First-principles data

Crystal & Symmetry & Theory & Result \\
\hline
O12 Sn1 V4 & C2, #5 & HSE06 & calculated minimum vertical gap between the valence and conduction bands 4.34 eV; calculated fundamental gap including spin–orbit effects 4.23 eV; calculated E$_g$^dir (with SOC) 4.33 eV \\
Mn1 Ni1 O4 Zn1 & P4$_1$22, #91 & HSE06 & calculated minimum vertical gap between the valence and conduction bands 2.90 eV \\
Ba1 Ca2 Mg1 Se4 & Cmcm, #63 & r2SCAN+rVV10 & calculated minimum vertical gap between the valence and conduction bands 2.54 eV \\
monoclinic iron(II) molybdate & P2/c, no. 13 & HSE06 & calculated minimum vertical gap between the valence and conduction bands 1.54 eV \\
La2ZnSnO6 & R-3 & r2SCAN & calculated minimum vertical gap between the valence and conduction bands 3.74 eV; calculated fundamental gap including spin–orbit effects 3.74 eV \\
Br6 Ge1 Hg1 Rb2 & R-3, #148 & HSE06 & calculated minimum vertical gap between the valence and conduction bands 1.93 eV; calculated fundamental gap including spin–orbit effects 0.97 eV; calculated E$_g$^dir (with SOC) 1.91 eV \\
Cu3 K2 P2 Rb1 & R-3m, #166 & HSE06 & calculated minimum vertical gap between the valence and conduction bands 2.08 eV; calculated fundamental gap including spin–orbit effects 2.07 eV \\
Cl7 Cr3 S1 & P3m1, #156 & HSE06 & calculated minimum vertical gap between the valence and conduction bands 3.33 eV \\
Cr2 Li1 O6 Sb1 & R3, #146 & r2SCAN+U & calculated minimum vertical gap between the valence and conduction bands 2.67 eV; calculated fundamental gap including spin–orbit effects 2.67 eV \\
C$_{12}$H$_{12}$BN$_8$Tl & P-1, #2 & HSE06 & calculated minimum vertical gap between the valence and conduction bands 5.26 eV; calculated fundamental gap including spin–orbit effects 5.04 eV; calculated E$_g$^dir (with SOC) 5.10 eV \\
Mn2(PO4)F & C2/c & HSE06 & calculated minimum vertical gap between the valence and conduction bands 4.76 eV \\
Cs3Na3CdCl8 & R-3m & HSE06 & calculated minimum vertical gap between the valence and conduction bands 5.40 eV; calculated fundamental gap including spin–orbit effects 5.35 eV \\